Simulation summary

According to r2SCAN on HSE06 geometries, Sc on Ga's site next to a vacancy of N in wurtzite GaN in P63mc (charge +2, spin 1/2, about Cs symmetry, nucleus: Ga with 4 N at 1.93 to 2.04 Å, 5.13 Å from the atom with the most spin) has a ⁶⁹Ga quadrupole coupling constant of 24.1 MHz and a Voronoi spin population of the atom of 0.004 electrons. According to PBEsol on HSE06 geometries, a Ti$_\text{Ga}$-O$_\text{i}$ pair in beta-Ga$_{2}$O$_{3}$ in #12 (charge 0, spin 1/2, on the Ga site with 6 O at a mean 2.00 Å, about C1 symmetry, nucleus: Ga with 6 O at 1.88 to 2.14 Å, 3.35 Å from the atom with the most spin) (remark: this charge is never the stable one) has a ⁶⁹Ga quadrupole coupling constant of -19.3 MHz and a Voronoi spin population of the atom of 0.000 electrons.